DFT results

[GAM] V2C (space group R-3m, No. 166): density of states within about 0.2 eV of the Fermi level = 0.943 states/eV per atom, mean Fermi velocity = 2.233 10⁵ m/s, Drude plasma energy (mean over directions) = 3.405 eV, Drude plasma energy (in the basal plane) = 3.244 eV, Drude plasma energy (along c) = 3.707 eV, resistivity times mean free path, ρλ (mean over directions) = 10.13 10⁻¹⁶ Ω m²
[LAK] AgCu (space group Pm-3m, No. 221), lattice fixed to that of PdCu: density of states within about 0.2 eV of the Fermi level = 0.293 states/eV per atom
[optB88-vdW] NbSnS2Se2 (space group P-3m1, No. 164), +1.2% isotropic strain within the (0001) plane: density of states within about 0.2 eV of the Fermi level = 0.406 states/eV per atom
[HSE06+D3(BJ)] Hf3S2SeTe3 (space group R3), -3% biaxial strain in the (0001) plane, other dimensions held: density of states within about 0.2 eV of the Fermi level = 0.170 states/eV per atom, energy relative to the unstrained cell = 18.56 meV/atom, mean in-plane stress, positive in tension = -4.114 GPa